First-principles data

[r²SCAN] monoclinic BeSiO3 (Cc, no. 9): D_calc = 2.68 g/cc, formation energy with respect to competing phases = 92 meV atom⁻¹, atomization energy per atom = 6.32 eV atom⁻¹